B2GP-PLYP-D3(BJ)//ωB97X-D3(BJ) gives the gas-phase dissociative ionization e⁻ + TeF5 → TeF4 + F⁺ + 2 e⁻ (remark: not checked against measurements) a thermochemical threshold energy at 0 K of 18.99 eV.
ωB97M-V//ωB97X-D3(BJ) gives the gas-phase dissociative ionization e⁻ + Ga(SiCl3)Cl2 → Ga(SiCl3)Cl + Cl⁺ + 2 e⁻ (remark: not checked against measurements) a thermochemical threshold energy at 0 K of 17.17 eV.